{"formula": "TeOI2", "sg": "Pmmn", "xc": "r2SCAN+D3(BJ)", "m_e* [m0]": 0.40}
{"formula": "Mg6S5Te", "sg": "C2", "xc": "DFT-PBEsol", "m_e* [m0]": 0.26}
{"formula": "K3Rb3H4Br2", "sg": "C2", "xc": "PBEsol+D3(BJ)", "m_e* [m0]": 0.62}
{"formula": "C3H6N10O3", "sg": "P1", "case": "2 GPa", "xc": "r2SCAN+D3(BJ)", "remark": "doubtful", "m_e* [m0]": 5.00}
{"formula": "Ba2ScNbO6", "sg": "Amm2", "case": "-4.5% isotropic strain within the (010) plane", "xc": "DFT-PBEsol", "remark": "doubtful", "m_e* [m0]": 0.82}
{"formula": "KTlI2", "sg": "R-3m", "case": "6 GPa", "xc": "GLLB-SC", "m_e* [m0]": 0.68}
{"formula": "C2P4O4Se3", "sg": "C2/c", "xc": "r2SCAN+D4", "m_e* [m0]": 1.00}
{"formula": "C4H10F4GeS2", "sg": "P2_1/c", "case": "3 GPa", "xc": "PBEsol+D3(BJ)", "remark": "doubtful", "m_e* [m0]": 3.20}